{"compound": "monoclinic ZrO2, space group P21/c, with Ba on 3.12% and W on 3.12% of cation sites", "system": "stress-free, Zr30BaWO64 SQS supercell, one configuration", "method": "r²SCAN+rVV10", "ECN of Ba": 6.7, "mean bond length around Ba [Å]": 2.484, "ECN of Zr": 6.7, "mean bond length around Zr [Å]": 2.143, "ECN of W": 6.3, "mean bond length around W [Å]": 1.975}